Calculated properties

When the reaction Si-CH3 + NH3 → Si-NH2 + CH4 of one molecule with one Si-CH3 bond in amorphous organosilicate dielectric (SiCOH) averaging 0.33 methyl groups per silicon atom (simulated as Si$_{30}$C$_{10}$O$_{55}$H$_{30}$) (scission of one 1.83 Å bond chosen for its low-energy product, with 3 O and 1 C around the attacked silicon and 3 H and 1 Si around the leaving carbon, whose other bonds lie 109°, 112° and 113° from it) is calculated with r²SCAN+rVV10 (remark: the glass is a bond-switching model), the ΔE$_{ZPE}$ (free gas + empty glass → pre-reactive complex) is 0.14 eV, the zero-point correction to E$_{TS}$, with the free gas and the empty glass as reference is -0.07 eV and the ΔE$_{ZPE}$ for the reaction of the free gas with the empty glass, with the by-product removed to the gas phase is -0.01 eV.